DFT results

HSE06 predicts that a (110)-oriented surface of AgScSrSSe2 in Cmcm, #63 (11.5 Å film) has a calculated smallest direct gap of 2.428 eV.
HSE06 gives a (001) film of GaBr2 (about 10 Å thick, with I for the outermost Br) a calculated smallest direct gap of 3.702 eV.
sX-LDA predicts that a (100)-oriented surface of InBa2O3F in P4/nmm, #129 (8.3 Å film) has a calculated smallest direct gap of 2.885 eV.
HSEsol gives ordered Mg0.5Zn0.5Se in Pmn2_1, #31 a calculated smallest direct gap of 2.758 eV.